Simulation summary

Q: What does SCAN+rVV10 give for LiTePSe [R3m]?
A: The cell volume per atom is 26.0 A^3/atom.

Q: What does r2SCAN+D3(BJ) give for Hf3ZrS5Te3 [P3m1] (+1.6% biaxial strain in the (0001) plane)?
A: The cell volume per atom is 25.9 A^3/atom.

Q: What does DFT-HSE06 give for intermetallic TaPt2Al5 [I4/mmm, #139]?
A: The cell volume per atom is 15.3 A^3/atom.

Task: estimate the BEEF-vdW result for the titanium zirconium nickel silicide TiZrNiSi3 [Amm2, #38].
Answer: cell volume per atom 15.3 A^3/atom